Computed values

crystal, symmetry, method, result
AuInSn, F-43m, DFT-r2SCAN, bulk modulus B 73 GPa
C2H4CuN8O2, P-1, r2SCAN+rVV10, saturation magnetization 0.073 T
LaYCo intermetallic, Cm, DFT-r2SCAN, mean atomic volume 27 Å3/atom
scandium iron germanide (ScFe6Ge4), R-3m, DFT-r2SCAN, "per-atom electron population of the occupied Ge(4p) states 3.2; germanium 4p band centre (filled states only, Fermi level at zero) -4.10 eV"